DFT results

G₀W₀@r²SCAN (with r²SCAN's spin-orbit coupling added) run on alpha-gallia finished: computed min. direct gap (G0W0, incl. SOC) = 5.49 eV, computed direct QP gap minus fundamental QP gap (G_0W_0, SOC included) = 0.27 eV
r²SCAN+rVV10 with HSE06 band edges run on cubic cadmium selenide (100) on a cubic zinc gallate (100) substrate, lattice match 2 finished: valence band lineup (film measured from the substrate) = 2.72 eV, conduction band lineup (film measured from the substrate) = -0.309 eV
PBEsol run on Li2TaIr4Al in P4/mmm finished: density = 15.41 g/cm3, formation energy ΔE_cp relative to the most competing phases = 17 meV per atom, electronic density of states at the Fermi level N(E_F) = 0.32 per eV per atom
r²SCAN+rVV10 with HSE06 band edges run on cubic hafnium nitride (100)/cubic xenon(100) interface (remark: this method failed a lab check: a barrier's change between two metals on one substrate) finished: n-type Schottky barrier height = 0.723 eV, p-type Schottky barrier height = 6.25 eV
HSE06 + SOC run on junction between InxGa1−xAs (x = 0.5625) and Al0.0625Ga0.9375As0.75Sb0.25, coherently strained to (001)-oriented InP finished: conduction band lineup (second layer measured from the first layer) = 0.339 eV, valence band lineup (first layer measured from the second layer) = -0.252 eV, computed band gap E_g of the first layer = 0.601 eV, computed band gap E_g of the second layer = 0.688 eV
r²SCAN run on Hf3InB4 in P-6m2 finished: magnetic moment = 0.00 Bohr magnetons per atom
r²SCAN+rVV10 run on tetragonal lanthanum oxychloride (001)/monoclinic gallium oxide (100) interface finished: ideal work of separation = 0.341 J/m^2, shortest interatomic distance across the interface = 2.71 Å, dipole-induced potential shift at the interface = -0.383 eV
r²SCAN+rVV10 with HSE06 band edges run on tetragonal hafnium oxide (101) on a cubic cadmium telluride (110) substrate finished: valence band lineup (film measured from the substrate) = -3.26 eV, conduction band lineup (film measured from the substrate) = 1.75 eV
r²SCAN+rVV10 with HSE06 band edges run on orthorhombic Si2CN4(100) on a spinel zinc thioaluminate (100) substrate finished: valence band lineup (film measured from the substrate) = -0.205 eV, conduction band lineup (film measured from the substrate) = 2.15 eV
r²SCAN run on Mn2Fe3B2 in I41/amd finished: average volume per atom = 9.8 Å³/atom
r²SCAN+rVV10 run on rock-salt thorium monoselenide (100)/6H silicon carbide (10-10) interface finished: shortest interatomic distance across the interface = 2.40 Å, dipole-induced potential shift at the interface = -2.50 eV
r²SCAN+rVV10 run on fcc aluminum(111)/titanium dioxide (100) (P42/mnm) interface (remark: this method failed a lab check: work of separation) finished: ideal work of separation = 1.15 J/m^2
r²SCAN+rVV10 run on cubic V3Sb(100)/orthorhombic nickel germanide (001) interface finished: ideal work of separation = 3.14 J/m^2, shortest interatomic distance across the interface = 2.29 Å, work function difference (film minus the substrate) = -1.02 eV
r²SCAN run on LaPt3 in Pm-3m finished: density = 16.07 g/cm3, formation energy ΔE_cp relative to the most competing phases = 141 meV per atom, E_coh per atom = 6.13 eV atom⁻¹, electronic density of states at the Fermi level N(E_F) = 0.58 per eV per atom
r²SCAN+rVV10 run on trigonal lanthanum oxide (0001)/trigonal Ho2O2Se(0001) interface finished: ideal work of separation = 2.17 J/m^2, shortest interatomic distance across the interface = 2.28 Å, dipole-induced potential shift at the interface = -0.663 eV
HSE06 + SOC run on junction between In0.4375Ga0.5625As0.4375Sb0.5625 and aluminum antimonide, coherently strained to (001)-oriented InAs finished: conduction band lineup (second layer measured from the first layer) = 0.889 eV, valence band lineup (first layer measured from the second layer) = 0.224 eV, computed band gap E_g of the first layer = 0.307 eV, computed band gap E_g of the second layer = 1.42 eV
r²SCAN+rVV10 with HSE06 band edges run on fcc silver(111)/tetragonal hafnium oxide (100) interface, lattice match 4 (remark: this method failed a lab check: a barrier's change between two metals on one substrate) finished: n-type Schottky barrier height = 2.74 eV, p-type Schottky barrier height = 3.57 eV
r²SCAN+rVV10 run on cubic ScPd3(100)/cubic potassium bromide (100) interface finished: shortest interatomic distance across the interface = 2.89 Å, dipole-induced potential shift at the interface = 1.67 eV
r²SCAN+rVV10 run on C2/m Lu2Si2O7(110) on Fm-3m BaO(100) finished: ideal work of separation = 1.06 J/m^2, shortest interatomic distance across the interface = 2.16 Å, dipole-induced potential shift at the interface = 3.17 eV
PBEsol run on Sc3P in Cmcm finished: density = 3.47 g/cm3, formation energy ΔE_cp relative to the most competing phases = -4 meV per atom, electronic density of states at the Fermi level N(E_F) = 1.15 per eV per atom
r²SCAN+rVV10 run on P63/m Si3N4(11-20) on Fm-3m BaO(100), fit 2 finished: ideal work of separation = 2.90 J/m^2, shortest interatomic distance across the interface = 1.63 Å, dipole-induced potential shift at the interface = 2.35 eV
r²SCAN+rVV10 with HSE06 band edges run on cubic cadmium sulfide (110) on an orthorhombic ScAlN2(010) [wurtzite (10-10)] substrate finished: valence band lineup (film measured from the substrate) = -0.311 eV, conduction band lineup (film measured from the substrate) = -2.41 eV
r²SCAN run on copper(I) tetracyanoborate in P-43m finished: density = 1.90 g/cm3, formation energy ΔE_cp relative to the most competing phases = 492 meV per atom, E_coh per atom = 5.76 eV atom⁻¹; vs observed: density = 1.94 g/cm³ (experimental density, not X-ray)
r²SCAN+rVV10 with HSE06 band edges run on rhombohedral titanium(III) oxide (11-20)/cubic calcium oxide (100) interface (remark: this method failed a lab check: a barrier's change between two metals on one substrate) finished: n-type Schottky barrier height = 1.51 eV, p-type Schottky barrier height = 3.80 eV
r²SCAN+rVV10 run on W(110) on Ta2C(01−12) (anti-CdI2 structure) finished: ideal work of separation = 4.34 J/m^2, W_adh (upper limit 2 × metal surface energy) = 4.34 J/m^2, wetting angle θ = 83.7 degrees, interfacial distance = 2.07 Å
r²SCAN+rVV10 with HSE06 band edges run on hexagonal titanium(10-11)/post-perovskite CaPtO3(110) interface (remark: this method failed a lab check: a barrier's change between two metals on one substrate) finished: n-type Schottky barrier height = 1.74 eV, p-type Schottky barrier height = 1.37 eV
r²SCAN+rVV10 with HSE06 band edges run on rhombohedral bismuth(0001)/cubic gallium phosphide (111)B interface (remark: this method failed a lab check: a barrier's change between two metals on one substrate) finished: n-type Schottky barrier height = 1.30 eV, p-type Schottky barrier height = 0.910 eV
r²SCAN+rVV10 run on P42/mnm IrO2(100) on Im-3m Mo(110), fit 2 finished: ideal work of separation = 5.10 J/m^2, shortest interatomic distance across the interface = 2.03 Å, work function difference (film minus the substrate) = 1.47 eV
r²SCAN+rVV10 with HSE06 band edges run on cubic cesium chloride (110) on a cubic Ca3SnO(110) substrate finished: valence band lineup (film measured from the substrate) = -5.87 eV, conduction band lineup (film measured from the substrate) = 0.475 eV
r²SCAN+rVV10 run on hexagonal zinc oxide (11-20)/monoclinic nickel phosphorus trisulfide (001) interface finished: ideal work of separation = 0.381 J/m^2, shortest interatomic distance across the interface = 2.82 Å, dipole-induced potential shift at the interface = 0.500 eV
r²SCAN+rVV10 run on fcc copper(100)/orthorhombic ditungsten carbide (111) interface finished: ideal work of separation = 3.84 J/m^2, shortest interatomic distance across the interface = 2.11 Å, work function difference (film minus the substrate) = 0.221 eV
r²SCAN+rVV10 with HSE06 band edges run on Fm-3m SrTe(100) on 4H SiC(11-20) finished: valence band lineup (film measured from the substrate) = 0.953 eV, conduction band lineup (film measured from the substrate) = 0.00897 eV